compound & case & functional & remark & total electron-impact ionization cross section at 12 eV [Å²] & total electron-impact ionization cross section at 15 eV [Å²] & total electron-impact ionization cross section at 20 eV [Å²] & total electron-impact ionization cross section at 30 eV [Å²] & total electron-impact ionization cross section at 50 eV [Å²] & total electron-impact ionization cross section at 70 eV [Å²] \\
\hline
gaseous OsOCl4 & name: tetrachlorooxoosmium & binary-encounter-Bethe (BEB) theory on G0W0 levels//ωB97X-D3(BJ) & not checked against measurements & 0.330 & 2.59 & 7.30 & 13.7 & 18.8 & 19.8 \\
gaseous PGMEA & name: 1-methoxy-2-propyl acetate & binary-encounter-Bethe (BEB) theory on G0W0 levels//ωB97X-D3(BJ) & not checked against measurements & 0.308 & 1.73 & 5.85 & 12.6 & 18.7 & 20.5 \\